First-principles data

Compound	Space group	Case	Theory	Remark	Result
Hf1 O4 Zr1	Pc	nearest-neighbor Ga_Hf–Y_Zr pair, polar orthorhombic phase, Hf and Zr in alternate (001) planes, charge -1, spin 1/2, about C1 symmetry, nucleus: Y with 8 O at 2.13 to 3.05 Å, part of the defect, 2.42 Å from the atom with the most spin	HSE06	this charge is never the stable one; the isotropic part lacks core polarization	principal ⁸⁹Y hyperfine value (smallest in size) 0.49 MHz; principal ⁸⁹Y hyperfine value (middle in size) 1.90 MHz; principal ⁸⁹Y hyperfine value (largest in size) 2.03 MHz
a-InZnO (In:Zn = 5:1)	-	O atom (neighbours Zn at 1.97 Å (which has 4 O), In at 2.07 Å (6 O), In at 2.14 Å (5 O); 2.97 Å from the defect) at interstitial H (charge -1; as H on metal; nearest metals In at 1.8 Å, In at 1.9 Å, In at 3.0 Å, In at 3.5 Å and Zn at 3.6 Å)	LAK ΔSCF on r2SCAN geometries	not checked against measurements; a learned potential made the glass; usually not the lowest form at this charge; without the cell's charged background, about 0.2 eV higher per unit of positive charge	core-level O 1s binding-energy shift (relative to its element's mean in the defect-free film) -0.13 eV
a-InZnO (In:Zn = 1:2)	-	O atom (bonded to 2 In and 2 Zn; 3.35 Å from the defect) at an O vacancy (charge 0; the missing O was bonded to 2 In and 2 Zn; nearest metals In at 1.5 Å, Zn at 1.9 Å, Zn at 2.4 Å, In at 2.5 Å and Zn at 2.9 Å)	LAK on r2SCAN geometries	such values missed their lab check; a learned potential made the glass; includes a lasting rearrangement of the glass	quadrupole coupling C_Q of ¹⁷O -1.60 MHz
Br on one N site 2.4 Å below the N-terminated ε-TaN(10-11) surface	-	-	rev-vdW-DF2	this method missed its lab check on pure metals; metastable, as the impurity lies over 1 eV lower away from the site	substitution energy (Br taken from gaseous HBr minus ½ H2, N returned to gaseous NH3 minus 3/2 H2) 7.20 eV; segregation energy (from the like site 4.8 Å deep, negative if this site is favored) -0.36 eV
4-atom Nb cluster on β-Si3N4(10-10) with 4.5 NH2 and 4.5 NH per nm²	-	minimum-energy surface-parallel geometry	r2SCAN+rVV10	may include a change of the surface itself; the flat form isn't level	shortest Nb-Nb distance within the cluster 2.32 Å; shortest distance to a surface H atom 2.19 Å; net Bader charge on the cluster 0.34 e; net Hirshfeld spin moment on the cluster 0.1 μB; adhesion energy against the free cluster frozen in this shape (positive if bound) 3.02 eV
C1 Si1	F-43m	P_Si substitutional defect at a 90° Shockley partial with Si core, Burgers vector 1/6⟨112⟩, line along ⟨110⟩, glide plane (111), core structure: glide set, with the double-period reconstruction, one defect per 12.3 Å of line	r2SCAN	-	distance from P to its nearest atom (in the bulk, charge +1) 1.82 Å; Löwdin charge of P (in the bulk, charge +1) 1.29 e
borophosphosilicate glass with three B and two P to 14 Si (modelled as Si28B6P4O75)	-	reaction Si-O + HBr → Si-Br + H-O of one molecule with one Si-O bond, at one 1.6 Å bond picked for a low product, with the attacked Si bonded to 4 O, and the leaving O to 1 B and 1 Si at an angle of 140° to the bond	r2SCAN on r2SCAN+rVV10 geometries	barely checked against measurements; the glass is a bond-switching model; probably about 0.2 eV too low, to judge by coupled cluster on molecules	transition-state energy (relative to the free gas and the empty glass) 1.84 eV; activation barrier (from the molecule's lowest state beside the bond) 1.82 eV
SrO-terminated tetragonal SrTiO3(001), initially bare, with 9.9 O per nm² each replaced by 2 F	-	reaction O(surface) + F2(g) → 2 F(surface) + 1/2 O2(g), surface area of 1.21 nm² per cell	HSE06//r2SCAN+rVV10	not checked against measurements; a rebuilt layer, which a real surface needn't reach	mean reaction energy (from zero up to this coverage) -5.51 eV
amorphous InGaZnO_x (In/Ga/Zn molar ratio 2/1/3)	-	O atom (bonded to 1 In and 3 Zn at 1.93 to 2.23 Å), pristine, quenched model 6	HSE06 on r2SCAN geometries	such values missed their lab check; a learned potential made the glass	quadrupole coupling C_Q of ¹⁷O -3.01 MHz
Sb2 Te3	-	struck Te lattice atom, quintuple-layer tetradymite, 6 bonded Sb, 140 atoms at 0 K with the r2SCAN+rVV10 lattice, PKA direction roughly 3° from [0001], 48° from pointing at a bonded neighbour, its line passing 2.4 Å from the Sb atom 2.1 Å ahead	r2SCAN molecular dynamics	not checked against measurements; from the kinematics of one head-on collision with a free atom	minimum H ion energy to give the threshold recoil (for any lasting damage) 334 eV; minimum He ion energy to give the threshold recoil (for any lasting damage) 88.2 eV; minimum B ion energy to give the threshold recoil (for any lasting damage) 36.1 eV; minimum F ion energy to give the threshold recoil (for any lasting damage) 23.0 eV; minimum Ar ion energy to give the threshold recoil (for any lasting damage) 14.3 eV; minimum As ion energy to give the threshold recoil (for any lasting damage) 11.2 eV
Si3N4/Al0.25Ga0.75N system (polar Al0.25Ga0.75N orientations)	-	N atom (bonded to 4 Si at 1.78 to 1.96 Å; 2.1 Å from the defect's centre; 4.1 Å into the amorphous Si3N4 from the interface at the N face (000-1) of Al0.25Ga0.75N) at an N vacancy (charge +3; 4.0 Å into the amorphous Si3N4 from the interface at the N face (000-1) of Al0.25Ga0.75N) in a stack	PBEsol ΔSCF on HSE06 geometries	atoms' shifts narrowly missed their lab check; one small model of the interface	core-level N 1s binding-energy shift (relative to the same atom without the defect) 2.54 eV; initial-state part of the N 1s shift (relative to the same atom without the defect) 2.89 eV; final-state (screening) part of the N 1s shift (relative to the same atom without the defect) -0.35 eV
Ruddlesden-Popper phase Ba3Hf2O7	-	(001) film at -2% biaxial strain, space group Ccce, the ideal Ruddlesden-Popper cell's axes a ≤ b	PBEsol on r2SCAN+rVV10 geometries	not checked against measurements; its symmetry isn't settled	mean Born effective charge of O along a -2.83 e; mean Born effective charge of O along b -2.83 e; mean Born effective charge of O along c -2.72 e
α-quartz SiO2	P3_221	nearest-neighbor C_O–K_i pair, total spin moment of 0 μB in the +3 charge state and 1 μB in the +2 charge state	r2SCAN	it has rearranged away from the named sites; the same atoms are lower as another defect; a lower electronic state was found; the pair isn't bound at some charges; an unsure charge correction; such values missed their lab check	relaxation energy (charge +3, from the geometry of charge +2) 1.68 eV; relaxation energy (charge +2, from the geometry of charge +3) 2.22 eV
reaction AlH(EtCp)* → AlH* + (EtCp)* on Al-terminated NiAl(100)	-	-	harmonic transition-state theory on rev-vdW-DF2	this method missed its lab check on barriers; an adsorbate's ring lies on the surface, and has nearly left its metal; the barrier may be far too high, as the path may not begin at the reactant's lowest pose; no saddle, as the path falls straight to the products	log10 of the forward rate constant in s⁻¹ (200 °C) 7.4; log10 of the forward rate constant in s⁻¹ (300 °C) 8.5; log10 of the forward rate constant in s⁻¹ (400 °C) 9.3
2H-AlN	-	nearest-neighbor B_Al–Si_Al pair, charge -1, atom: Si with 4 N at 1.68 to 1.80 Å, part of the defect	PBEsol ΔSCF on r2SCAN geometries	such values missed their lab check; the frozen core may make Si's shifts 10 to 20% too large	core-level Si 2p binding-energy shift (relative to Si on Al's site at charge +1) -1.39 eV
an isolated pair of neutral Lu and Re atoms	-	lowest electronic state found, spin-unrestricted	scalar-relativistic r2SCAN	-	expectation value of S² (1.5 Å apart) 0.00; expectation value of S² (1.6 Å apart) 0.00; expectation value of S² (1.8 Å apart) 2.03; expectation value of S² (2 Å apart) 2.35; expectation value of S² (2.2 Å apart) 6.08
bare β-Ga2O3 (010) surface	-	C atom (in C6H18HfN3; bonded to 3 H and N; 2.4 Å above the adsorbate-free surface's top heavy atom) of the adsorbed product of the step Hf(NMe2)4 → Hf(NMe2)3* + NMe2*, θ = 0.73 nm⁻²	PBEsol ΔSCF on r2SCAN+rVV10 geometries	not checked against measurements; the surface is metastable, as it has a lower form; the product may have lower forms	core-level C 1s binding-energy shift (relative to C bonded to 3 H and N in gaseous Hf(NMe2)4, a mean over 8 such atoms) 0.27 eV
W impurity at the fcc-Cu Σ13(431)[-111] STGB	-	1 solute atom per 0.98 nm²	r2SCAN	only its sign was checked against measurements	Rice-Wang change in the work of separation per solute atom (negative if embrittling) (solute at its most stable site on either fracture surface) 0.05 eV; change in the work of separation per area (solute at its most stable site on either fracture surface) 0.01 J/m²
amorphous-phase GeSe2	-	one H2O molecule	transition-state theory on r2SCAN on r2SCAN+rVV10 geometries	not checked against measurements; a learned potential made the glass; may hold only below about 10^3 Pa; uncertain by an order of magnitude or more; a real film may be far more permeable; in some cells a lower path may be missing, or the top is approximate, as no saddle converged, or one of the path's saddles is unconfirmed, so the barrier may be too low	log10 of the permeability in mol/(m s Pa) (dilute gas, 25 °C, median over 5 cells) -19.2
gaseous Rh(NH2)(chd)	-	name: amido(1,3-cyclohexadiene)rhodium	binary-encounter-Bethe (BEB) theory on G0W0 levels//ωB97X-D3(BJ)	not checked against measurements	total electron-impact ionization cross section at 8 eV 0.0991 Å²; total electron-impact ionization cross section at 10 eV 1.29 Å²; total electron-impact ionization cross section at 12 eV 2.95 Å²; total electron-impact ionization cross section at 15 eV 6.10 Å²; total electron-impact ionization cross section at 20 eV 11.7 Å²; total electron-impact ionization cross section at 30 eV 19.3 Å²
O-terminated TiN(111) (1 ML of O on the sites of the next N layer, with H on one third of the O atoms)	-	C atom (in C11H24HfN3, which has no bond to the surface; bonded to H, 2 C and Hf; one of 5 alike) of reacted HfCp(NMe2)3 (turned into C11H24HfN3 (with H from the slab, with no bond to the surface)), θ = 0.62 nm⁻²	r2SCAN on r2SCAN+rVV10 geometries	an idealized termination; other products may be lower; the hole is probably overscreened in this small cell; a charge-transfer final state, so the main line may lie higher	Bader charge of C (with the core hole, counting its charge) -1.30 e; adsorbate's gain of Bader electrons with the core hole (which overstates the charge transfer) 0.85
the reaction cyclo[CH2CH2CH2CHCHCH]* → chd* + H* on Si/Ti-terminated Ti5Si3(0001)	-	chd: 1,3-cyclohexadiene	rev-vdW-DF2	this method missed its lab check; the program warned about an electronic state	activation barrier from the adsorbed reactant 0.57 eV
RhAl	Pm-3m	W migration by the vacancy mechanism, on Al's site, paired with a vacancy of Al	optB86b-vdW on r2SCAN geometries	not checked against measurements; activation energies built on it missed their lab check	migration barrier (in all three dimensions) 3.37 eV; top of the highest hop in which the guest moves (above the lowest guest-vacancy pair) 3.37 eV
Ru	P6_3/mmc	(0001) cleavage through a layer of substitutional Ga on Ru sites, Ga areal density 3.95 nm⁻², i.e. 1 per 4 in-plane primitive cells, uncharged cell, interlayer spacing 2.13 Å at the cut	r2SCAN	r2SCAN probably overstates the clean faces' magnetism	rigid separation energy (at a rigid opening of 0.25 Å) 0.431 J/m²; rigid separation energy (at a rigid opening of 0.45 Å) 1.059 J/m²; rigid separation energy (at a rigid opening of 0.54 Å) 1.364 J/m²; rigid separation energy (at a rigid opening of 0.65 Å) 1.735 J/m²; rigid separation energy (at a rigid opening of 0.9 Å) 2.521 J/m²; rigid separation energy (at a rigid opening of 1.4 Å) 3.689 J/m²
C1 N4 Si2	Aea2	Ga_C	DD-RSH-CAM	this method missed its lab check	transition level above valence band (0/-1) 2.73 eV; transition level below conduction band (0/-1) 4.73 eV
Mo(110)-(2×1) with 0.5 ML of O in threefold hollow sites	-	surface Mo atom (bonded to O and 10 Mo, and to Cl of the adsorbate; 1.1 Å below the adsorbate-free surface's top heavy atom; one of 3 alike) beside intact adsorbed WCl5, θ = 0.89 nm⁻²	RPBE ΔSCF on r2SCAN+rVV10 geometries	its lab check passed, but had no case like this; partly dissociated, with a bond stretched by over 18%; at best metastable, as a reacted form is lower	core-level Mo 3d5/2 binding energy (from the Fermi level, calibrated to one measured line) 228.04 eV; core-level Mo 3d5/2 binding-energy shift (relative to the substrate's own line) 0.15 eV
near-interface carbon interstitial in Al2O3/4H-SiC(0001)	-	amorphous Al2O3 on 4H-SiC(000-1) (C face), interface no. 2, 4.4 Å from the interface into the Al2O3, coordinated by 1 Al + 2 O at q = +2 and by 3 Al + 1 O at q = -2	HSE06	one site in one model; the defect moves or rebonds away from this site	net spin moment (charge state -2) 0.00 μB; length of the C atom's shortest bond, to O (charge state -2) 1.583 Å; intrinsic atomic orbital (IAO) charge of the C atom (charge state -2) -0.77 e
gaseous Si(OSiH3)	-	name: (siloxo)silicon	binary-encounter-Bethe (BEB) theory on Hartree-Fock orbitals with an ωB97M-V threshold	this method missed its lab check	peak total electron-impact ionization cross section 9.08 Å²
KTaO3	Pm-3m	(100) surface, cubic perovskite structure, 16.0 Å slab, relaxed in the 1×1 cell, cut between atomic planes 2.00 Å apart, with K and O outermost on one side and Ta and O on the other, on the side cut with Ta and O outermost, for the K atom 2.20 Å below the outermost atom	r2SCAN	may depend on the slab's thickness	outward displacement from the bulk site 0.01 Å; lateral displacement from the bulk site 0.00 Å; Bader charge 0.84 e; shortest K-O distance 2.783 Å
acetylacetone (enol) adsorbed on fluorinated anatase TiO2(001), with 4.7 terminal F per nm²	-	non-dissociative adsorption, θ = 0.78 nm⁻²	HSE06-D3//r2SCAN+rVV10	not checked against measurements; the real surface's reconstruction is left out	adsorption energy (negative if bound) -1.15 eV
amorphous InGaZnO_x (In/Ga/Zn molar ratio 3/1/1)	-	In atom (with a share of the trapped electrons; neighbours O at 2.09, 2.12 and 2.22 Å; nearest metal Ga at 2.74 Å; 1.74 Å from the defect) at an O vacancy with one H 3.6 Å away (charge -1; as H on metal; the missing O was bonded to 3 In; the metals nearest to the vacant site are Ga at 1.7 Å, In at 1.7 Å, In at 2.3 Å, In at 3.1 Å and In at 3.1 Å)	HSE06 ΔSCF on r2SCAN geometries	not checked against measurements; a learned potential made the glass; it may ionize in a larger cell; metals trap two of the electrons, and in HSE06 such forms are almost never as stable as charge +1; without the cell's charged background, about 0.2 eV higher per unit of positive charge	core-level In 3d binding-energy shift (relative to its element's mean in the defect-free film) -0.38 eV
unmodified TiC (100) surface	-	ordered monolayer of the phosphonic acid C8H19O3P (R-PO(OH)2 → RPO3H* + ½ H2, R = octyl), molecules packed at 3.57 per nm², 1 to a cell	optB88-vdW on rev-vdW-DF2 geometries	not checked against measurements	reaction energy per molecule (from the uncoated surface and the gas, negative if favourable) -2.85 eV